DFT results

| Crystal | Space group | Theory | Result |
|---|---|---|---|
| SrNi2Ga9 | P6/mmm, No. 191 | DFT-r2SCAN | R(450 nm) 68 %; R(550 nm) 68 %; R(633 nm) 69 %; R(650 nm) 70 % |
| WCr2Rh9 | R3m, No. 160 | DFT-r2SCAN | total magnetic moment per atom 0.04 μ_B/atom |
| Sr2NiIr3Sb4 | P-4m2, No. 115 | DFT-r2SCAN | Fermi-level DOS projected onto Sr 4d orbitals (per eV per Sr atom) 0.37; Fermi-level DOS projected onto Ni 3d orbitals (per eV per Ni atom) 0.83; Fermi-level DOS projected onto Ir 5d orbitals (per eV per Ir atom) 0.60; Fermi-level DOS projected onto Sb 5s orbitals (per eV per Sb atom) 0.030; Fermi-level DOS projected onto Sb 5p orbitals (per eV per Sb atom) 0.36 |
| Ba3YTe4 | Cmmm, No. 65 | r²SCAN+rVV10 | mean Bader atomic volume of barium 29.2 Å3; mean Bader atomic volume of yttrium 18.5 Å3; mean Bader atomic volume of tellurium 50.7 Å3 |
| HfTaN2 | Pbcm, No. 57 | DFT-HSE06 | theoretical bandgap energy 0.00 eV |
| Rb2VCl5F | I4mm | r²SCAN+U+rVV10 | effective hole mass parallel to the ab plane 9.6 m0; c-axis hole effective mass 32 m0 |
| Sr2MgIr2 | C2/c, No. 15 | DFT-r2SCAN | theoretical bandgap energy 0.00 eV |
| C11H7NO6 | P-1, No. 2 | r²SCAN+rVV10 | mean Bader atomic volume of carbon 8.9 Å3; mean Bader atomic volume of hydrogen 6.0 Å3; mean Bader atomic volume of oxygen 15.5 Å3; mean Bader atomic volume of nitrogen 7.1 Å3 |